DFT results

We ran PBEsol on copper dialuminide (CuAl₂) in I4/mcm (C16 phase, under uniaxial tensile stress along [100]) (remark: not checked against measurements) and found that its nominal tensile strain at the stress maximum is 11.2 %. We ran RPBE on cadmium(II) sulfide (CdS) in F4̄3m (under uniaxial tension along [111], all other stress components relaxed) (remark: not checked against measurements) and found that its nominal tensile strain at the stress maximum is 12.5 %. When elemental iron (Fe) in Im3̄m (under uniaxial tension along [110], all other stress components relaxed) is calculated with r2SCAN (remark: not checked against measurements; functionals differ widely for this metal; in PBEsol an instability sets in before the peak), the nominal tensile strain at the stress maximum is 32.5 %. When Al₃Ir in P6₃/mmc (Na₃As-type, uniaxial tension along [101̄0], other stress components relaxed) is calculated with PBEsol (remark: not checked against measurements; the crystal gives way abruptly), the nominal tensile strain at the stress maximum is 11.9 %.